DFT (r2SCAN) predicts that the Mn_Al-O_i pair in ruthenium aluminide (space group #221) (CsCl prototype, 108-site supercell, pair distance 1.95 Å, no common host neighbour, O coordinated by 1 Al) has a shortest O-Al interatomic distance of 1.75 Å.